DFT results

We ran rev-vdW-DF2 on a free-standing 2D crystal of trigonal PbSnSe3 (P3m1, trigonal) (3 monolayers) and found that its density of states within about 0.2 eV of the Fermi level is 0.281 states/eV per atom.